DFT results

formula & symmetry & theory & remark & result \\
\hline
Hf6NbRh5 & Immm & r2SCAN & - & per-atom electron population of the occupied Hf(5d) states 2.9; occupied Hf 5d band centre relative to E$_F$ -2.89 eV; per-atom electron population of the occupied Nb(4d) states 4.7; occupied Nb 4d band centre relative to E$_F$ -1.51 eV; per-atom electron population of the occupied Rh(4d) states 8.3; occupied Rh 4d band centre relative to E$_F$ -3.40 eV \\
tetragonal NbSiSb & No. 129 & r2SCAN & - & unscreened plasma frequency 2.31 eV; rms Fermi velocity ⟨v_F²⟩^(1/2) 4.88 ×10⁵ m/s; ρ$_{0λ}$ product 47.5 ×10⁻¹⁶ Ω m²; lowest plasma frequency ω$_p$ 2.26 eV; largest intraband plasma frequency 2.34 eV; product of resistivity and electron mean free path along the most favourable axis 44.9 ×10⁻¹⁶ Ω m² \\
orthorhombic AgIr$_4$B$_3$ & No. 47 & r2SCAN & - & Re ε$_r$ at 633 nm wavelength 3.6; imaginary part of the dielectric function at 633 nm 14 \\
tetragonal Sc$_2$SbO$_2$ & No. 139 & r2SCAN & - & density of states at the Fermi level with spin-orbit coupling 0.11 per eV per atom \\
monoclinic Mn$_4$MoV & No. 5 & r2SCAN & - & unscreened plasma frequency 1.42 eV; rms Fermi velocity ⟨v_F²⟩^(1/2) 1.24 ×10⁵ m/s; ρ$_{0λ}$ product 32.7 ×10⁻¹⁶ Ω m²; lowest plasma frequency ω$_p$ 1.19 eV; largest intraband plasma frequency 1.65 eV; product of resistivity and electron mean free path along the most favourable axis 25.2 ×10⁻¹⁶ Ω m² \\
monoclinic C$_6$H$_5$FN$_2$O & No. 14 & r²SCAN+rVV10 & - & per-atom electron population of the occupied N(2p) states 3.4; occupied N 2p band centre relative to the VBM -4.10 eV; per-atom electron population of the occupied F(2p) states 5.3; occupied F 2p band centre relative to the VBM -6.19 eV \\
Au5In2Ge2 & C2/m & r2SCAN & - & unscreened free-electron (Drude) plasma energy 5.50 eV; lowest unscreened intraband plasma energy over electric-field directions 4.80 eV; position of the lowest plasmon resonance 10.50 eV; plasmonic FOM (−Re ε/Im ε) at 633 nm 0.75; percentage of solar radiation absorbed by an opaque slab 27 %; light transmittance τ$_v$ of a 10 nm layer 20 % \\
Ca2Rh2InSn3 & Cm & r2SCAN & metallic, and in good metals electrons carry most of the heat & Pugh's ratio B/G 1.97; longitudinal sound velocity 4.24 km s⁻¹; transverse wave speed c$_T$ 2.33 km s⁻¹; average sound velocity 2.60 km s⁻¹; Debye temperature 276 K; amorphous limit of the lattice thermal conductivity 0.63 W m⁻¹ K⁻¹ \\
6H-perovskite Ir$_2$NiBa$_3$O$_9$ & - & r²SCAN+U & - & on-site magnetic moment m_Ni 1.74 μ_B; on-site magnetic moment m_Ir 0.82 μ_B \\
triclinic CoC$_8$O$_4$F$_4$·4H$_2$O & No. 2 & r²SCAN+U+rVV10 shifted to the HSE06 gap & - & refractive index n (λ → ∞) 1.69; electronic dielectric constant 2.85; n at 589 nm 1.73; optical anisotropy Δn in the long-wavelength limit 0.287; Δn at 589 nm 0.327; ν$_d$ 24 \\
rhombohedral Mg$_2$Y$_3$Sb$_3$O$_{14}$ & No. 166 & r2SCAN & - & rigidity modulus 104 GPa; E 260 GPa; Poisson's ratio σ 0.25; crystallographic density D$_x$ 5.64 g/cm^3; K 173 GPa; universal anisotropy 0.03 \\
BaSrMnO4 & I4mm & r²SCAN+U & - & stiffness matrix element C$_{11}$ 231 GPa; stiffness matrix element C$_{12}$ 81.7 GPa; stiffness matrix element C$_{13}$ 65.9 GPa; stiffness matrix element C$_{33}$ 182 GPa; stiffness matrix element C$_{44}$ 51.5 GPa; stiffness matrix element C$_{66}$ 99.6 GPa \\
orthorhombic C$_6$H$_4$Cl$_2$N$_2$Ni & No. 62 & r²SCAN+rVV10 & - & ⟨μ$_{spin}$(Ni)⟩ including induced moments 2 μ_B \\
rhombohedral TiInS$_2$ & No. 166 & r2SCAN & - & minimum Ti–S interatomic distance 2.42 angstrom; minimum In–S interatomic distance 2.87 angstrom \\
tetragonal Na$_2$KBN$_2$ & No. 139 & r2SCAN & - & CBM effective mass 0.45 m₀ \\
BaBSe3 & C2/m & r²SCAN+rVV10 & - & wavelength of the reflectance dip 460 nm; reflectance at the dip minimum 12 % \\